When 3R-tantalum carbosulfide (space group R-3m) is calculated with HSE03, the electronic DOS in a window of about ±0.2 eV centered on the Fermi energy is 0.250 states/eV per atom.
When rhombohedral TaW2N3 (space group R32) is calculated with DFT (PBEsol), the electronic DOS in a window of about ±0.2 eV centered on the Fermi energy is 0.454 states/eV per atom, the isotropic shear modulus μ (Hill approximation) is 204.8 GPa, the Young's modulus (Voigt–Reuss–Hill average) is 522.9 GPa, the elastic stiffness coefficient c11 is 677.2 GPa, the elastic stiffness coefficient c12 is 206.5 GPa and the elastic stiffness coefficient c13 is 245.1 GPa.